Computed values

Task: estimate the r2SCAN+D4 result for C2H4N2S2 [P21/c].
Answer: computed direct band gap 2.413 eV

Q: What does MACE-MPA-0 (machine-learned potential) give for Fe4IrCuGe2 [P-4m2]?
A: The lowest optical-branch frequency at the BZ center (negative for an imaginary mode) is 86.47 cm^-1.

Q: What does SevenNet-0 (machine-learned potential) give for Fe4Pt3Ag2 [C2/m]?
A: The formation enthalpy is 0.05 eV/atom.

Task: estimate the TM result for bismuth (Bi) [Pnma].
Answer: computed bandgap 0.00 eV
Experimentally, Bi (phase not stated) has a band gap of 0.8 eV (monolayer, planar honeycomb bonded to SiC(0001), topologically nontrivial gap).